First-principles data

HSE12s gives LaZn₃ in Pmmn a volume per atom of 21.7 Å³ per atom. DFT-HSE06 gives Si₄Ge₃C in P4̄3m a volume per atom of 18.0 Å³ per atom.